compound, symmetry, system, theory, remark, result
EuGeLi2S4, I-42m, -, PBEsol, -, average volume per atom 19.7 Å3/atom
Au5SnY6(010) slab, Cmmm, 15.2 Å thick film, vdW-DF2, -, average DOS within approximately ±0.2 eV of the Fermi level 0.666 states/eV per atom
Co4GaInY4, P4/m, -, HSE06, doubtful: it relaxed to a cell whose proportions differ from the given one's by over 8%, average volume per atom 20.9 Å3/atom
ordered Ge0.625Si0.375, Pm, "point defect Mn_Si (site 2 of 3), 1 out of 24", PBEsol, "doubtful: the moment doesn't fit the electron count, so bands are partly filled on this k-mesh", net spin magnetic moment per cell 3.5 μ_B; maximum site-projected spin moment 3.300 μ_B
CuRh3Y2, R-3m, -, PBEsol, -, bulk modulus B 155 GPa
O6Ta3Ti, R-3, "point defect Cl_O (4-fold site), 1 out of 24", PBEsol, doubtful: two programs disagree under PBEsol, net spin magnetic moment per cell 0.955 μ_B
monoclinic NaS2Sb(001) slab, -, 11.3 Å thick film, HSE06, -, mean distance to the closest neighbouring atom 2.531 Å; z_max − z_min of the slab's atomic positions 8.718 Å; shortest interatomic distance 2.356 Å
SSeZr, Pmn2_1, "2D sheet, 2L", rVV10, -, effective mass of electrons 0.72 m0
GaNiRuV, I-4m2, -, MACE-MPA-0 (machine-learned potential), -, C44 84.29 GPa; Hill-averaged Poisson ratio 0.361
Cl6Cs2FeLi, -, "slab model of the (110) surface, ~14 Å thick, outermost Cl replaced by F", PBEsol+DMFT, -, maximum PM-phase persistent d-shell moment 4.787 μ_B; largest instantaneous d-shell magnetic moment 4.807 μ_B
FeNi2S4, I4_1/amd, "point defect Mn_Ni, 1 out of 8", HLE17, doubtful, average DOS within approximately ±0.4 eV of the Fermi level 0.388 states/eV per atom; spin polarization near the Fermi level -21.08 %; net spin magnetic moment per cell 8.562 μ_B; maximum site-projected spin moment 3.475 μ_B
AgHfZn, -, "slab model of the (100) surface, slab thickness of about 8 Å, indexed in the ordered cell, Ag atoms nearest the surface replaced with Cu", PBEsol, -, average DOS within approximately ±0.2 eV of the Fermi level 0.896 states/eV per atom
P3Tc(010) slab, Pnma, 7.7 Å thick film, HSE06, -, calculated E_g 0.00 eV
Au2GeSb(100) slab, Pmmn, 12.5 Å thick film, r2SCAN, -, workfunction 4.58 eV
AlCu3In2Se6, C2, -, rVV10, -, bulk modulus B 30 GPa
F8NiPd2(100) slab, C2/m, 4.5 Å thick film, r2SCAN, not the ground state, calculated E_g 0.00 eV